Calculated properties

With DFT-HSE06, we obtain for Ni₂Ag₃Mo₅ (#8) (at 10 gigapascals) a computed band-gap energy of 0.00 eV.
Calculations on Rh₁₀MoV (#44) with DFT-PBEsol yield a mean density of states in a window of roughly ±0.4 eV centred on EF of 1.078 states/eV per atom.
With DFT-PBEsol, we obtain for CuZrN2 (P3m1) a bulk modulus K of 199 GPa.
Calculations on K₂RbAgCl₄ (#10) with DFT-PBEsol yield an optical constant n at 193 nm of 2.184, a k at 193 nm of 0.579 and a direction-averaged n(0) of 1.657.
With DFT-HSE06, we obtain for Co₃NiGe₃Si (#146) ((10-10) biaxial strain, ε = -2.4%) a mean density of states in a window of roughly ±0.2 eV centred on EF of 0.272 states/eV per atom, an E(ε) − E(0) of 15.56 meV per atom and a mean in-plane normal stress in the tension-positive convention of -9.278 GPa.
With DFT-HSE06, we obtain for Ga₂S₂Te (#109) ((110) biaxial strain, ε = -1%) a computed band-gap energy of 3.05 eV.
Calculations on SnRh₂Zr (#225) (constrained to the ZrCo₂Sn lattice) with WC yield a mean density of states in a window of roughly ±0.2 eV centred on EF of 0.856 states/eV per atom and a Fermi velocity averaged over the Fermi surface of 3.012 10⁵ m/s.
With HISS, we obtain for V₂CuO₆ (#2) (+2% strain along [001], no Poisson relaxation) a computed band-gap energy of 4.41 eV.
Calculations on CoNiAl (P3m1) with DFT-PBEsol yield a magnetization M of 0.58 μB per atom.
Calculations on O (#63) with HLE17 yield a median energy of optical transitions of 2.488 eV.
With HSE06+D3(BJ), we obtain for C48H20Cl4 (P-1) (at 2 GPa) (remark: doubtful: the cell isn't fully relaxed) a lowest optical-branch frequency at the BZ center (negative for an imaginary mode) of 44.99 cm-1.
Experimentally, unstrained TiO2 (anatase, I41/amd) has a smallest direct gap of 3.5 eV. Calculations on anatase TiO₂ ((001) biaxial strain, ε = -1%) with PBE0 yield a computed minimum direct band gap of 4.870 eV.
Calculations on Pd₃Pt₂CoMn₂ (#38) (constrained to the Mn₂CoPt₂Ni₃ lattice) with DFT-r2SCAN yield a magnetization M of 1.39 μB per atom.
Calculations on AuLa₃N₃ (#123) with vdW-DF2 yield a mean density of states in a window of roughly ±0.2 eV centred on EF of 0.313 states/eV per atom, a G_Hill of 54.98 GPa, a Hill Young's modulus EH of 140.3 GPa, an elastic stiffness c11 of 172.1 GPa, an elastic stiffness c12 of 60.17 GPa and an elastic stiffness c13 of 65.04 GPa.
With DFT-r2SCAN, we obtain for Ta2Cu2C (R-3m) a crystal density of 12.29 g/cm³, a nearest-neighbor distance averaged over all atoms of 2.282 Å, a lattice parameter a of 3.070 Å, a c of 24.88 Å and an average nearest-neighbor distance at the 13-coordinate Cu site of 2.862 Å.
Calculations on SrKAs (#129) with TASK yield a CBM effective mass of 0.34 mₑ.
With DFT-r2SCAN, we obtain for Pd₃LiSr₃ (#63) a lattice parameter a of 4.403 Å, a length of lattice vector b of 11.14 Å, a c of 14.47 Å, a crystal density of 5.511 g/cm³, a nearest-neighbor distance averaged over all atoms of 2.881 Å and a smallest first-neighbour distance of strontium of 3.114 Å.
Calculations on C₆H₇NS₃ (#11) with DFT-r2SCAN yield a CBM effective mass of 2.00 mₑ.
Calculations on MnMg₇O₈ (#123) with DFT-r2SCAN yield a lattice parameter a of 4.233 Å, a c of 8.470 Å, a crystal density of 3.863 g/cm³, a nearest-neighbor distance averaged over all atoms of 2.096 Å, a smallest first-neighbour distance of oxygen of 2.045 Å and a maximum distance from O to its first-shell neighbors of 2.190 Å.
Calculations on La4Sc3InO12 (P-1) (on the lattice of La4InGa3O12) with DFT-r2SCAN yield a nearest-neighbor distance averaged over all atoms of 2.103 Å and an average nearest-neighbor distance at the 6-coordinate Sc site of 2.051 Å.
With DFT (LDA), we obtain for GaCu₂CoSc₄ (#166) (remark: doubtful: it includes the strain energy of another functional's geometry) a formation energy per atom of -0.42 eV atom⁻¹.
Calculations on PdZr₂Si₂ (#127) with DFT-r2SCAN yield an atomic volume of 16.9 Å^3/atom.
With PET-MAD-S 1.6 (machine-learned potential), we obtain for CaHfN2 (I41/amd) a G_Hill of 65.83 GPa, a Hill Young's modulus EH of 174.9 GPa, an elastic stiffness c11 of 362.9 GPa, an elastic stiffness c12 of 88.84 GPa, an elastic stiffness c13 of 74.50 GPa and an elastic stiffness c33 of 331.1 GPa.
Calculations on SnCd₂GeAs₄ (#42) with DFT-PBEsol yield a mean density of states in a window of roughly ±0.4 eV centred on EF of 0.169 states/eV per atom.
With DFT-PBEsol, we obtain for Ni₈RhMo₂ (#12) a mean density of states in a window of roughly ±0.4 eV centred on EF of 1.057 states/eV per atom.
With MS2, we obtain for an ultrathin sheet of Ti₂ZrHfSe₈ (+0.5% in-plane uniaxial strain perpendicular to the shortest lattice vector) a computed minimum direct band gap of 0.208 eV.
With rVV10, we obtain for Co₃RuNb₂ (#166) ((0001)-plane biaxial strain: +3%, cell clamped out of plane) a mean density of states in a window of roughly ±0.2 eV centred on EF of 1.659 states/eV per atom.
With GW (G₀W₀@r2SCAN), we obtain for Ge3Si3N8 (R3) (-1.5% biaxial strain in the (0001) plane) a computed minimum direct band gap of 5.337 eV.
With HSE06+BSE, we obtain for NO₂ (#2) (at 4.5 gigapascals) a binding energy E_bind of the lowest momentum-direct exciton of 3.095 eV.
Calculations on Sn₆GeSi₃ (#160) ((0001) biaxial strain, ε = +1.5%) with DFT-PBEsol yield an atomic volume of 29.4 Å^3/atom.
With DFT-r2SCAN, we obtain for W₄Ge₃Si₅ (#8) ((010) biaxial strain, ε = +2.4%) a lattice parameter a of 8.128 Å, a length of lattice vector b of 4.567 Å, a c of 9.438 Å, a crystal density of 10.37 g/cm³, a nearest-neighbor distance averaged over all atoms of 2.636 Å and a smallest first-neighbour distance of silicon of 2.623 Å.
With MACE-MPA-0 (machine-learned potential), we obtain for Sc₄Sb₂SiP (#164) a G_Hill of 29.05 GPa, a Hill Young's modulus EH of 76.79 GPa, an elastic stiffness c11 of 93.36 GPa, an elastic stiffness c12 of 49.29 GPa, an elastic stiffness c13 of 67.63 GPa and an elastic stiffness c33 of 97.29 GPa.